ScGaRh2O6 (R3); G₀W₀@r2SCAN (with r2SCAN's spin-orbit coupling added); calculated lowest direct G₀W₀ quasiparticle gap including SOC 3.03 eV; calculated energy of the minimum direct gap above E_g in G₀W₀ with SO coupling 0.02 eV
NiPtO3 (C2/m); r2SCAN+U; calculated energy gap 1.5 eV
InWO4 (Pmn2_1); r2SCAN; ΔH_f -2.0 eV atom⁻¹
lanthanum monoxide (Fm-3m); PBEsol; bulk modulus K 141 GPa
Zn2SnS2Cl4 (P-4m2); r2SCAN+rVV10; bulk modulus K 23 GPa
(OF2)(SF6) (P2_1); HSE06; calculated E_g (direct) 6.31 eV
CoAl5Te3O18 (Cmm2), temperature: 300; HSE06; κ_L,c (300 K, BTE, HSE06) 29.87 W/(m·K)
Cd2PCl (I-42d); r2SCAN+rVV10; bulk modulus K 41 GPa
Sr2Te5Cl2 (P2_1/c); rev-vdW-DF2; ΔH_f -1.2 eV atom⁻¹
Mg5Ga6O14 (Pmma); r2SCAN; density 5.01 g/cc; decomposition energy ΔE_d (compound minus competing phases) 33 meV per atom; cohesive energy E_c 5.07 eV atom⁻¹
ZnPd3O7 (R-3), temperature: 300, mass of: Zn, mass: 24.3; Boltzmann equation in r2SCAN, with Zn's mass set to 24.3; wave-like tunneling fraction of the lattice thermal conductivity at 300 K from the Boltzmann transport equation in r2SCAN with the mass of one element altered 1.00 %; 4-phonon to total scattering rate ratio τ_4ph⁻¹/τ_tot⁻¹ for heat-carrying modes with one element's mass rescaled (phonon BTE, r2SCAN, 300 K) 7.0 %; phonon mean free path at 50% cumulative lattice thermal conductivity at 300 K (BTE, r2SCAN, one element's mass changed) 257.0 nm; κ_L along a at 300 K (BTE, r2SCAN, one element's mass modified) 67.08 W/(m·K); κ_l,b (300 K, BTE, r2SCAN, mass substitution on one element) 67.08 W/(m·K); phonon thermal conductivity in the c direction at 300 K from the BTE with r2SCAN force constants and one element assigned a different mass 10.11 W/(m·K)
Cu5S2Cl3 (P3m1); r2SCAN, from the optical spectrum; Drude plasma frequency 2.35 eV
Re2Al (I4/mmm); r2SCAN; shear modulus μ 154 GPa; modulus of elasticity 389 GPa
orthorhombic tin(II) tungstate, (010) surface; r2SCAN+U; IP 5.2 eV
Zn2AlTaN4 (I-4), temperature: 500, grain: 100; r2SCAN; κ_L,c(500 K) from DFT (r2SCAN) + phonon BTE 24.99 W/(m·K)
ZnSi3ON4 (C2/m), temperature: 300, grain: 20; Boltzmann equation in r2SCAN; direction-averaged lattice contribution to the thermal conductivity at 300 K from Boltzmann transport theory at the r2SCAN level 33.47 W/(m·K); minimum principal component of κ_ph(300 K) from the BTE at the r²SCAN level 18.70 W/(m·K); lattice thermal conductivity anisotropy ratio κ_max/κ_min at 300 K (BTE, r2SCAN) 2.58; average relative linewidth ⟨Γ/ω⟩ at 300 K from the r2SCAN phonon Boltzmann equation 0.69 %; relative coherence contribution to the lattice thermal conductivity at 300 K (BTE, r2SCAN) 0.94 %; direction-averaged κ_L (r2SCAN, 300 K, 20 nm grains) 8.2 W/(m·K)
CuGaTi2O6 (C2/m); r2SCAN; static ε_r 22
Bi4SiTe7 (P-3m1); r2SCAN+rVV10; ΔH_f -0.2 eV atom⁻¹
Er2Mo2O7 (P21); r2SCAN+U, at 300 K with vibrations; r2SCAN+U volume at 300 K including vibrational effects 12.37 Å³ per atom
Ag2ZnO2 (I4/mmm); HSEsol; total magnetic moment per atom 0.0 μB per atom
RuBe3 (Pmmn), (012) surface; r2SCAN; vacuum work function 5.0 eV
iron arsenide sulfide (P2_1/c); HSE06; calculated energy gap 1.3 eV [experimental value: band gap = 0.78 eV]
Mg15CoO16 (P4/mmm); Boltzmann equation in r2SCAN+U (remark: without scattering by spins); κ_L,max/κ_L,min at 300 K from the r²SCAN+U phonon BTE 1.06; lattice thermal conductivity along the least conductive direction at 300 K (BTE, r2SCAN+U) 33.20 W/(m·K); r2SCAN+U direction-averaged lattice thermal conductivity κ_L at 300 K 34.5 W/(m·K)
Cu2GaAl2 (P-3m1); r2SCAN; density 5.70 g/cc; decomposition energy ΔE_d (compound minus competing phases) 61 meV per atom; cohesive energy E_c 3.70 eV atom⁻¹; DOS at E_F 0.25 per eV per atom
NiCr2GeO6 (R3), (10-14) surface; r2SCAN+U (remark: may be polar); surface energy 1.9 J/m2
LiCa3Mg5P5S (P3m1), gap: G0W0, wavelength: 589, thickness: 500; r2SCAN with independent particles and G0W0's gap, at long wavelengths; n(0) (IPA) 2.43; long-wavelength birefringence in the independent-particle approximation 0.027
Zr6RuAl2 (P-62m), (10-10) surface; r2SCAN; surface energy 1.9 J/m2
Pt3Si2 (P2_1/m), (100) surface; r2SCAN; surface energy 1.0 J/m2
Mg3Al4C4S (R-3m); HSE06; calculated energy gap 2.6 eV
In14O15 (Cm); r2SCAN; ΔH_f -1.6 eV atom⁻¹
Zr10Co5Ir4CuSn2Bi8 (P-4); HSE06; calculated E_g (direct) 1.23 eV
CuPd3O4 (Cmmm); r2SCAN+rVV10 (remark: without scattering by electrons or spins); κ_ph,a (300 K, r2SCAN BTE) 54.26 W/(m·K); b-axis lattice thermal conductivity at 300 K from the Boltzmann transport equation with r2SCAN 71.07 W/(m·K); κ_L,c(300 K) from DFT (r2SCAN) + phonon BTE 62.68 W/(m·K); r2SCAN-BTE orientationally averaged lattice thermal conductivity at 300 K in the isotopically pure limit 68.88 W/(m·K); largest eigenvalue of κ_lat (r2SCAN, phonon BTE, T = 300 K) 71.07 W/(m·K)